{"compound": "SiGe2N4", "space_group": "No. 11", "method": "PBE+D3", "calculated electronic band gap [eV]": 2.96}
{"compound": "Nb2Ti4HfN7", "space_group": "No. 160", "method": "PBEsol", "calculated electronic band gap [eV]": 0.00}